DFT results

r2SCAN shifted to the HSE06 gap run on HgLi₂P₄O₁₂ [#14] finished: long-wavelength index of refraction = 1.64, ε_inf = 2.69, index of refraction n for 589 nm light = 1.66, long-wavelength refractive-index anisotropy = 0.041, birefringence (λ = 589 nm) = 0.043, Abbe value = 63
r2SCAN+rVV10 shifted to the HSE06 gap run on U₂AcTl₃Te₆ [#12] finished: long-wavelength index of refraction = 3.03, ε_inf = 9.16, index of refraction n for 589 nm light = 2.81, long-wavelength refractive-index anisotropy = 0.298, birefringence (λ = 589 nm) = 0.535, direct optical absorption onset E_onset at 1 μm⁻¹ = 1.40 eV
r2SCAN+U shifted to the HSE06 gap run on K2V3O8 [P4bm] finished: long-wavelength index of refraction = 1.89, ε_inf = 3.57, index of refraction n for 589 nm light = 1.96, long-wavelength refractive-index anisotropy = 0.022, birefringence (λ = 589 nm) = 0.024, Abbe value = 13
r2SCAN+rVV10 shifted to the HSE06 gap run on AgYSe₂ [#166] finished: long-wavelength index of refraction = 2.37, ε_inf = 5.59, index of refraction n for 589 nm light = 2.53, long-wavelength refractive-index anisotropy = 0.189, birefringence (λ = 589 nm) = 0.216, direct optical absorption onset E_onset at 1 μm⁻¹ = 3.37 eV
r2SCAN+rVV10 shifted to the HSE06 gap run on CsKGeSe2S [C2/m] finished: long-wavelength index of refraction = 2.08, ε_inf = 4.32, index of refraction n for 589 nm light = 2.18, long-wavelength refractive-index anisotropy = 0.124, birefringence (λ = 589 nm) = 0.139, direct optical absorption onset E_onset at 1 μm⁻¹ = 2.94 eV
r2SCAN+U+rVV10 shifted to the HSE06 gap run on Fr2VCl5F [I4mm] finished: long-wavelength index of refraction = 1.79, ε_inf = 3.19, index of refraction n for 589 nm light = 1.84, long-wavelength refractive-index anisotropy = 0.009, birefringence (λ = 589 nm) = 0.006, Abbe value = 18
r2SCAN shifted to the HSE06 gap run on AuK₅F₈ [#82] finished: long-wavelength index of refraction = 1.48, ε_inf = 2.21, index of refraction n for 589 nm light = 1.50, long-wavelength refractive-index anisotropy = 0.087, birefringence (λ = 589 nm) = 0.095, Abbe value = 53
r2SCAN+rVV10 shifted to the HSE06 gap run on LaI₂F [#194] finished: long-wavelength index of refraction = 2.09, ε_inf = 4.35, index of refraction n for 589 nm light = 2.16, long-wavelength refractive-index anisotropy = 0.060, birefringence (λ = 589 nm) = 0.068, Abbe value = 19
r2SCAN+U shifted to the HSE06 gap run on MgFeV(P2O7)2 [P1] finished: long-wavelength index of refraction = 1.69, ε_inf = 2.87, index of refraction n for 589 nm light = 1.74, long-wavelength refractive-index anisotropy = 0.062, birefringence (λ = 589 nm) = 0.079, direct optical absorption onset E_onset at 1 μm⁻¹ = 2.45 eV
r2SCAN+rVV10 shifted to the HSE06 gap run on SnGe₂Se₃ [#11] finished: long-wavelength index of refraction = 4.01, ε_inf = 16.1, index of refraction n for 589 nm light = 4.16, long-wavelength refractive-index anisotropy = 0.965, birefringence (λ = 589 nm) = 1.067, direct optical absorption onset E_onset at 1 μm⁻¹ = 0.57 eV
r2SCAN shifted to the HSE06 gap run on NaSeO₂Br [#11] finished: long-wavelength index of refraction = 2.05, ε_inf = 4.20, index of refraction n for 589 nm light = 2.15, long-wavelength refractive-index anisotropy = 0.358, birefringence (λ = 589 nm) = 0.462, Abbe value = 12
r2SCAN shifted to the HSE06 gap run on Eu2GeMoO8 [I-4] finished: long-wavelength index of refraction = 2.09, ε_inf = 4.38, index of refraction n for 589 nm light = 2.18, long-wavelength refractive-index anisotropy = 0.040, birefringence (λ = 589 nm) = 0.036, Abbe value = 13
r2SCAN+rVV10 shifted to the HSE06 gap run on Pu₂KRbCl₈ [#10] finished: long-wavelength index of refraction = 1.62, ε_inf = 2.63, index of refraction n for 589 nm light = 1.64, long-wavelength refractive-index anisotropy = 0.071, birefringence (λ = 589 nm) = 0.076, Abbe value = 50
r2SCAN shifted to the HSE06 gap run on Ir₂AgF₁₁ [#140] finished: long-wavelength index of refraction = 2.53, ε_inf = 6.42, long-wavelength refractive-index anisotropy = 0.921, birefringence (λ = 589 nm) = 2.160, direct optical absorption onset E_onset at 1 μm⁻¹ = 1.76 eV, computed energy difference ΔE (absorption onset minus band gap) = 0.00 eV
r2SCAN+rVV10 shifted to the HSE06 gap run on AuPClF₃ [#62] finished: long-wavelength index of refraction = 1.84, ε_inf = 3.39, index of refraction n for 589 nm light = 1.89, long-wavelength refractive-index anisotropy = 0.078, birefringence (λ = 589 nm) = 0.071, Abbe value = 23
r2SCAN+rVV10 shifted to the HSE06 gap run on ThCe₂Ca₃P₆ [#12] finished: long-wavelength index of refraction = 3.51, ε_inf = 12.3, index of refraction n for 589 nm light = 3.51, long-wavelength refractive-index anisotropy = 0.314, birefringence (λ = 589 nm) = 0.669, direct optical absorption onset E_onset at 1 μm⁻¹ = 1.45 eV